{"formula": "4H-SiC", "sg": "P63mc", "case": "Cl on C's site next to vanadium (V, which isn't a vacancy) on Si's site, 4H polytype, charge +3, spin 1/2, on the quasi-cubic site of C and the quasi-cubic site of Si, about Cs symmetry, nucleus: Si with 4 C at 1.87 to 1.90 Å, 3.21 Å from the atom with the most spin, mean of 2 alike", "xc": "DD-PBE0 on HSE06 geometries", "Voronoi atomic spin population ρ [electrons]": 0.003}
{"formula": "MgCp2 adsorbed on bare InP(110)", "case": "not dissociated, surface concentration 0.68E14 cm-2", "xc": "r²SCAN+rVV10", "remark": "partly dissociated, with a bond stretched by over 18%", "net QTAIM charge of the adsorbate [e]": 0.19, "vacuum level shift upon adsorption [eV]": -0.26}
{"formula": "gaseous Zr(OMe)3(OSiMe3)", "case": "name: trimethoxo(trimethylsiloxo)zirconium", "xc": "ωB97M-V//ωB97X-D3(BJ)", "energy change of the cation on relaxation from the neutral geometry [eV]": -0.88}
{"formula": "beta-gallium sesquioxide", "case": "Be–Si complex (Be_Ga–Si_Ga), charge 0, on the Ga site with 4 O at 1.84 to 1.87 Å, atom: O with 1 Si at 1.64 Å, 1 Be at 1.78 Å and 1 Ga at 2.02 Å, 1.6 Å from the defect", "xc": "DFT (r2SCAN)", "ground-state Bader charge of O [e]": -1.57, "Bader charge difference Δq of O (defective minus pristine crystal) [e]": -0.27}
{"formula": "a 4-atom Re cluster on monolayer MoSe2", "case": "lowest heaped or upright form", "xc": "r²SCAN+rVV10", "shortest Re-Re distance in the cluster [Å]": 2.37, "distance to the nearest surface Se atom [Å]": 2.36, "net Bader charge of the cluster [e]": 0.94, "net Hirshfeld spin moment of the cluster [μ_B]": 0.2, "cluster–support adhesion energy, E_adh (gas-phase cluster fixed in the adsorbed geometry as reference, positive for binding) [eV]": 5.85}
{"formula": "Al2O3(0001) (α phase, clean surface)", "case": "surface Al atom (bonded to 3 O, and to F of the adsorbate; 0.3 Å above the adsorbate-free surface's top heavy atom; one of 3 alike) beside intact adsorbed TiF4, at a coverage of 0.73/nm²", "xc": "r²SCAN+rVV10", "remark": "partly dissociated, with a bond stretched by over 18%", "minimum Al–O bond length [Å]": 1.70, "longest Al-O bond distance [Å]": 1.82, "Al–F(ads) bond length [Å]": 1.75}
{"formula": "V_N near the Al2O3/Al0.25Ga0.75N(0001) interface", "case": "interface 2: N-polar Al0.25Ga0.75N(000-1) against Al2O3, site 6.1 Å into Al0.25Ga0.75N with 4 Ga neighbours", "xc": "hybrid DFT (HSE06)", "remark": "one site in one model; shallow levels aren't counted", "stable charge state at the VBM of Al0.25Ga0.75N [e]": 3, "thermodynamically stable charge state at EF = E_CBM in Al0.25Ga0.75N [e]": -1}
{"formula": "reaction SiH* → H* + Si* on Si-terminated Mo3Si(110) precovered with 5.9 O per nm²", "case": "in-plane cell area 1.35 nm²", "xc": "optB88-vdW//rev-vdW-DF2", "remark": "not checked against measurements", "reaction energy E_rxn, non-interacting separate adsorbates [eV]": 0.16}
{"formula": "Ge(OH)3-GeH3 as a germanium cluster model, Ge-Ge bond oxidized by H2O2(aq) with HF(aq)", "case": "cluster + 3 explicit waters, 1 mol dm⁻³ etchant as a preassociated complex, competing non-lowest path, multistep oxidation", "xc": "LC-ωPBE-D3(BJ)/SMD//B3LYP-D4", "remark": "this method missed its lab check; rough, as a constrained structure stands in for a saddle; ωB97M-V's barriers for Ge and SiGe are far above those from measured etch rates", "overall free-energy barrier ΔG‡ (25 °C, largest climb from the reactants or any earlier minimum) [kJ mol⁻¹]": 152.8}
{"formula": "an extra Sn atom in organosilicate glass (SiCOH) with one methyl group to each Si", "case": "charge 0, mean over cells' lowest sites", "xc": "DD-PBE0 on r²SCAN geometries", "remark": "not checked against measurements; the glass is a bond-switching model", "solution energy relative to a free tin atom [eV]": -0.61}
{"formula": "amorphous Al2O3 on amorphous In3GaZn2O8", "case": "In atom (bonded to 4 O at 2.01 to 2.18 Å; 2.3 Å from the defect's centre; 1.1 Å into the amorphous In3GaZn2O8 from the interface) at an O vacancy (charge +2; 0.6 Å into the amorphous In3GaZn2O8 from the interface) in a stack", "xc": "hybrid DFT (HSE06)", "remark": "one small model of the interface; includes a wider rearrangement of the stack; atoms move off their sites", "q_IAO(In) in the ground state [e]": 1.24}
{"formula": "β-trisilicon tetranitride", "case": "Al–Si complex (Al_Si–Si_N), N site with 3 Si ligands, mean bond length 1.73 Å, net spin moment 1 μB when the charge is +3 and 0 μB when it is +2, metastable geometry at charge +3", "xc": "hybrid DFT (HSE06)", "remark": "it has rearranged away from the named sites; one charge is never the lowest (negative U); such values missed their lab check", "emission bandwidth at 0 K for electron capture by a center of charge +3 [eV]": 0.62}
{"formula": "gas-phase insertion reaction of SiHCl with MoO2Br2 giving MoO2(SiHBrCl)Br", "xc": "r²SCAN-D4//ωB97X-D3(BJ)", "remark": "the same calculation in ωB97M-V missed its lab check on activation energies", "enthalpy of the singlet transition state for step 2 of 2 relative to the separated reactants at 298 K [kJ mol⁻¹]": -157.9}
{"formula": "melt-quenched amorphous InGaZnO4 (quench rate 3 K/ps)", "case": "O atom (bonded to 2 In, 1 Ga and 1 Zn; to 1 In, 1 Ga and 1 Zn without the defect; 3.91 Å from the defect) at an O vacancy holding one H (charge -1; as H on metal; the missing O was bonded to 2 In and 1 Zn; nearest metals In at 1.8 Å, In at 1.9 Å, Zn at 2.2 Å, Ga at 3.3 Å and Zn at 3.5 Å)", "xc": "HSE06 on r²SCAN geometries", "remark": "such values missed their lab check; a learned potential made the glass; it may ionize in a larger cell; metals trap two of the electrons, and in HSE06 such forms are almost never as stable as charge +1", "¹⁷O C_Q [MHz]": 2.72}
{"formula": "the reaction Si2Cl6* → 2 SiCl3* on Ni/Si-terminated NiSi(111) precovered with 1.9 Me-amd per nm²", "case": "1.54 nm² cell, Me-amd: N,N'-dimethylacetamidinate", "xc": "harmonic transition-state theory on r²SCAN+rVV10//rev-vdW-DF2", "remark": "the same calculation in rev-vdW-DF2 missed its lab check on clean surfaces' barriers; the search may have missed a lower arrangement of the layer; only an estimate, as no saddle converged; may be too fast, as any rise to the separated fragments isn't counted", "log10 of the rate constant of the forward reaction in s⁻¹ at 200 °C": 3.4, "log10 of the rate constant of the forward reaction in s⁻¹ at 300 °C": 4.9, "log10 of the rate constant of the forward reaction in s⁻¹ at 400 °C": 6.0, "log10 of the unblocked reaction probability per gas-surface encounter at 300 °C (no blocking by the layer)": -6.3}
{"formula": "gas-phase ion-pair formation e⁻ + MnCp(CO)2(N2) → Mn(CO)2(N2)⁺ + Cp⁻ + e⁻", "xc": "B2GP-PLYP-D3(BJ)//ωB97X-D3(BJ)", "remark": "not checked against measurements", "thermochemical reaction threshold ΔE(0 K) [eV]": 9.91}
{"formula": "CH3C(CH3)N* → CH3C(CH2)N* + H*, Al/Cu-terminated η2-CuAl(001), axes b < c < a", "xc": "harmonic transition-state theory on RPBE//rev-vdW-DF2", "log10 of the rate constant of the forward reaction in s⁻¹ at 200 °C": -0.9, "log10 of the rate constant of the forward reaction in s⁻¹ at 300 °C": 1.3, "log10 of the rate constant of the forward reaction in s⁻¹ at 400 °C": 2.8, "log10 of the reverse rate constant in s⁻¹ at 300 °C, per site at unit coverages": 4.0}
{"formula": "unmodified rhodium (111)", "case": "ordered monolayer of the amine C12H27N (R-NH2 → RNH2*, R = dodecyl), packing density 4.6 molecules/nm², 2 per supercell", "xc": "rev-vdW-DF2", "remark": "this kind of calculation missed its lab check", "d_SAM (top uncoated-surface atom to top adsorbate atom, excl. H) [Å]": 14.6}
{"formula": "gaseous InBr3(py)", "case": "name: tribromo(pyridine)indium", "xc": "G0W0@ωB97X-D3(BJ)//ωB97X-D3(BJ)", "remark": "not checked against measurements", "ionization energy of occupied level 2, counted from the highest, degenerate levels grouped [eV]": 10.4, "ionization energy of occupied level 3, counted from the highest, degenerate levels grouped [eV]": 11.0, "ionization energy of occupied level 4, counted from the highest, degenerate levels grouped [eV]": 11.3, "ionization energy of occupied level 5, counted from the highest, degenerate levels grouped [eV]": 12.0, "ionization energy of occupied level 6, counted from the highest, degenerate levels grouped [eV]": 12.0, "ionization energy of occupied level 7, counted from the highest, degenerate levels grouped [eV]": 14.0}
{"formula": "amorphous In-Ga oxide (In:Ga = 1:1)", "case": "O atom (bonded to 3 Ga; 3.60 Å from the defect) at an O vacancy (charge +2; the missing O was bonded to 2 In and 2 Ga; nearest metals Ga at 2.0 Å, Ga at 2.1 Å, In at 2.4 Å, In at 2.5 Å and Ga at 3.2 Å)", "xc": "HSE06 on r²SCAN geometries", "remark": "such values missed their lab check; a learned potential made the glass", "¹⁷O C_Q [MHz]": 6.20}
{"formula": "gas-phase protolysis Hf(N(CH3)2)3Cp + CH3OH → Hf(N(CH3)2)3(CH3O) + CpH", "xc": "r²SCAN-D4//ωB97X-D3(BJ)", "remark": "the same calculation in ωB97M-V missed its lab check on activation energies; part of the path wasn't followed, so the barrier may be higher", "enthalpy of activation at 298 K (singlet pathway, from separated reactants) [kJ mol⁻¹]": 29.7}
{"formula": "wurtzite AlN with Zr on 6.25% of the cation sites and compensating vacancies on 2.08% of the cation sites", "case": "(0001) film at 0% biaxial strain, one quasi-random Al44Zr3N48 cell, uniform polarization reversal through the layered hexagonal structure", "xc": "r²SCAN+rVV10", "remark": "this method missed its lab check; real films switch at far lower fields", "intrinsic coercive field from the maximum slope of the switching path, forward [MV/cm]": 31.0, "backward intrinsic coercive field (maximum-slope estimate from the switching path) [MV/cm]": 31.1}
{"formula": "CH3* → CH2* + H* on Si-terminated NbSi2(10-12) with 11.7 Si/nm² preadsorbed", "case": "in-plane cell area 1.53 nm²", "xc": "harmonic transition-state theory on r²SCAN+rVV10//rev-vdW-DF2", "remark": "the same calculation in rev-vdW-DF2 missed its lab check on clean surfaces' barriers; the layer has a lower arrangement that the search missed", "log10 of the rate constant of the forward reaction in s⁻¹ at 200 °C": -5.4, "log10 of the rate constant of the forward reaction in s⁻¹ at 300 °C": -2.1, "log10 of the rate constant of the forward reaction in s⁻¹ at 400 °C": 0.2, "log10 of the reverse rate constant in s⁻¹ at 300 °C, per site at unit coverages": -4.3}
{"formula": "aqueous conversion of [Hg(C3H2O4)(OH)(H2O)2]⁻ (seesaw, singlet, ligand bound by 1 carboxyl O) to [Hg(C3H3O4)(OH)2]⁻ (T-shaped, singlet, ligand bound by 1 carboxyl O, protonated at carboxyl O)", "case": "balanced by liquid water; ligand, in any protonation state: malonate", "xc": "ωB97M-V/SMD//B3LYP-D4 with 12 explicit outer waters and a learned potential's vibrations", "remark": "not checked against measurements; unsure by about 10 kJ/mol; a structure keeps a stray imaginary mode", "Gibbs energy change under standard-state conditions at 25 °C [kJ mol⁻¹]": 7.0}
{"formula": "F on N's site with added H near the interface of Al2O3 on GaN(0001)", "case": "6.2 Å into the GaN from interface 1, the Ga face, (0001), of GaN against Al2O3", "xc": "DFT (r2SCAN)", "remark": "one site in one model; one charge is only metastable; its depth differs with its charge; the same calculation in HSE06 missed its lab check", "thermodynamic charge transition level ε(+2/+1) referenced to the GaN valence band maximum [eV]": -0.46}
{"formula": "reactant complex of the gas-phase protolysis Hf(N(CH3)2)3Cp + HCOOH → Hf(N(CH3)2)2(HCOO)Cp + HN(CH3)2", "case": "spin-zero state", "xc": "ωB97X-D3(BJ)", "r_Hf–N (bond cleaved in the reaction) [Å]": 2.15, "Hf-N Mayer bond order (bond broken by the reaction)": 0.70, "r_H–O (bond cleaved in the reaction) [Å]": 1.07, "H-O Mayer bond order (bond broken by the reaction)": 0.74, "d(Hf–O) for the bond formed by the reaction [Å]": 3.97, "MBO of the Hf–O bond that forms in the reaction": 0.05}
{"formula": "clean InAs(110)", "case": "reaction Si2H6(g) → SiH3* + SiH3* (dissociative adsorption; SiH3 goes to the In atom and SiH3 to the As atom) at two bonded surface atoms (bare In and bare As), 1.57 nm² cell", "xc": "HSE06-D3(BJ)//r²SCAN+rVV10", "remark": "r2SCAN+rVV10 missed its lab check on barriers", "barrier height referenced to the adsorbed state [eV]": 1.42, "ETS − E(separated reactants) [eV]": 0.65, "activation energy for the back reaction [eV]": 1.84, "overall activation energy, largest rise from any state to a later one [eV]": 1.42}
{"formula": "Si(001)–SiO2 interface", "case": "O atom (bonded to 2 Si at 1.64 to 1.66 Å with an angle of 154°; 2.2 Å from the defect's centre; 0.5 Å into the amorphous SiO2 from the interface) at a regular Si-Si bond with added F (charge -1; 0.3 Å into the amorphous SiO2 from the interface) in a stack", "xc": "PBEsol ΔSCF on HSE06 geometries", "remark": "atoms' shifts narrowly missed their lab check; one small model of the interface; the passivant doesn't stay bonded at the defect", "O 1s chemical shift relative to the same atom in the absence of the defect [eV]": -0.43, "initial-state component of the O 1s CLS vs. the same atom in the defect-free cell [eV]": -0.46, "final-state (screening) contribution to the O 1s binding energy shift relative to the same atom in the defect-free structure [eV]": 0.03}
{"formula": "amorphous phase of In-Ga-Zn-O with 1:1:4 cation stoichiometry", "case": "Zn atom (neighbours O at 1.88, 1.92, 1.97 and 2.10 Å; nearest metal Zn at 2.70 Å; 6.42 Å from the defect) at an O vacancy holding one H (charge 0; as H on metal; the missing O was bonded to 1 In and 2 Zn; nearest metals Zn at 1.6 Å, In at 2.1 Å, In at 2.5 Å, Ga at 3.0 Å and Zn at 3.0 Å)", "xc": "HSE06 on r²SCAN geometries", "remark": "a learned potential made the glass; this form is never the stable one in HSE06", "s-channel spin population in the atom's projector augmented-wave sphere [electrons]": 0.001, "atomic p spin population (PAW sphere) [electrons]": 0.002, "spin-up minus spin-down d occupation in the atom's PAW sphere [electrons]": 0.001}
{"formula": "clean Ge(100)-p(2×2) with buckled dimers", "case": "surface Ge atom (bonded to 3 Ge, and to Ta of the adsorbate; 0.2 Å below the adsorbate-free surface's top heavy atom) beside the adsorbed product of the step Ta(NMe2)5 → Ta(NMe2)4* + NMe2*, at a coverage of 0.78/nm²", "xc": "HSE06 ΔSCF on r²SCAN+rVV10 geometries", "remark": "its lab check passed, but had no case like this; a 3p hole stands in for the 3d one; the product may have lower forms", "Ge 3d5/2 core-level binding energy (CLBE, from the surface's pre-adsorption vacuum level, aligned to one measured peak) [eV]": 33.67, "ΔEB(Ge 3d5/2) relative to the substrate line [eV]": -0.15}
{"formula": "ferroelectric orthorhombic hafnium(IV) oxide", "case": "La–Ta complex (La_Hf–Ta_Hf), charge -1, spin 1/2, about C1 symmetry, nucleus: Hf with 7 O at 2.04 to 2.23 Å, 3.5 Å from the atom with the most spin", "xc": "hybrid DFT (HSE06)", "remark": "hardly checked against measurements for such a metal; the electron may be partly the host's own; the isotropic part lacks core polarization", "¹⁷⁷Hf principal hyperfine coupling constant (smallest in magnitude) [MHz]": 14.1, "¹⁷⁷Hf A-tensor eigenvalue of intermediate magnitude [MHz]": 15.0, "principal component of A(¹⁷⁷Hf) with the largest absolute value [MHz]": 15.9}
{"formula": "amorphous ZrO2 on amorphous Al2O3", "case": "O atom (bonded to 4 Al at 1.75 to 2.22 Å; 3.0 Å from the defect's centre; 2.2 Å into the amorphous Al2O3 from the interface) at an O vacancy (charge +2; 3.0 Å into the amorphous Al2O3 from the interface) in a stack", "xc": "HSE06 ΔSCF", "remark": "atoms' shifts narrowly missed their lab check; one small model of the interface; includes a wider rearrangement of the stack", "O 1s chemical shift relative to the same atom in the absence of the defect [eV]": 0.89}